First-principles data

[HSE06+D3] AlS (P63/mmc): theoretical band gap = 2.0 eV
[HSE06] CaMgS2 (R-3m): theoretical band gap = 3.8 eV
[HSE06] rock-salt BaTe (Fm-3m): theoretical band gap = 2.3 eV
[r2SCAN+rVV10] AuGe (P63/mmc), no spin: theoretical band gap = 0.0 eV